Crystal, Space group, Case, Method, Remark, Ionization potential (IP) [eV]
orthorhombic N2 O1 Si2, #36, "(110) slab, film 9.4 angstroms in thickness", r2SCAN, -, 6.96
In3 S1 Te2, -, two-dimensional (2D) nanosheet, PBEsol, -, 5.69
rhombohedral Al1 In1 O3, #160, "(11-20) slab, film 8.1 angstroms in thickness", PBEsol, -, 6.56
PbZrS2F2, P4mm, "sheet, 1 layer", LDA, doubtful, 7.21
trigonal C2 Si1 Ti1, #156, "(11-20) slab, film 4.9 angstroms in thickness", PW91, -, 4.28
monoclinic Co1 F4 Li1, #14, "(010) slab, film 7.2 angstroms in thickness", r2SCAN, not the ground state, 8.23
hexagonal B1 N1, #187, "two-dimensional (2D) nanosheet, layer number N = 1", SCAN, -, 6.07
rhombohedral Bi1 Sb1 Sn1 Te4, #166, "two-dimensional (2D) nanosheet, layer number N = 1", LAK, doubtful, 4.81
K2Pb2Si2O7, P-3, "(10-10) surface, 5.0 Å film", PBE, -, 4.77
orthorhombic Al1 Ga4 P5, #44, "(100) slab, film 5.8 angstroms in thickness", revPBE, -, 5.43
cubic AlP, -, "(110) slab, film 9.7 angstroms in thickness", RPBE+D3, -, 5.65
B1 In1 P2, -, "(11-20)-oriented film, film thickness ~7 Å, plane indexed on the ordered lattice", r2SCAN, -, 5.01
corundum-type Ga2O3, -, "(0001) slab, film 6.8 angstroms in thickness", HSE06@PBE, -, 8.41
S1 Se1 W1, -, "neutral point defect V_W in a sheet, 36 atoms/cell", PBE, doubtful, 4.85
orthorhombic Ga1 In2 P3, #44, "(100) slab, film 4.0 angstroms in thickness", PW91, -, 5.35
AuGaTe2, P3m1, "(11-20) surface, 8.8 Å film", LDA, -, 5.24
chalcopyrite AgAlSe2, -, "(110) slab, film 6.3 angstroms in thickness", LDA, -, 5.88
trigonal Al1 Ga2 P3, #156, "(11-20) slab, film 3.9 angstroms in thickness", HSE06@PBE, -, 6.22
tetragonal Ga1 Nb1 O4, #119, "(100) slab, film 5.7 angstroms in thickness", BLYP, -, 6.23
monoclinic Sb2 Se1 Sn2 Te4, #8, "(010) slab, film 12.2 angstroms in thickness", r2SCAN, -, 4.41
trigonal O6 Pb1 Sb2, #162, "(11-20) slab, film 10.8 angstroms in thickness", PBE, -, 7.21
monoclinic Cd1 Hg1 S4 Zn2, #8, "(010) slab, film 9.9 angstroms in thickness", r2SCAN, -, 6.10
trigonal Hf1 S1 Se1, #156, "two-dimensional (2D) nanosheet, N = 3 layers", LDA, doubtful, 5.82
orthorhombic Al1 As2 Ga2 P1, #44, "(100) slab, film 8.0 angstroms in thickness", r2SCAN, -, 5.51